* pseudomorphic Co on Ni(111): RPBE (remark: the same calculation in r2SCAN+rVV10 missed its lab check on wetting) energy per atom to bury the first monolayer under the substrate's top layer -0.16 eV
* V(100) substrate with a pseudomorphic Nb coating: DFT-PBEsol (remark: the same calculation in r2SCAN+rVV10 missed its lab check on wetting; a layer relaxed to another structure in this method) energy per atom to bury the first monolayer under the substrate's top layer 0.63 eV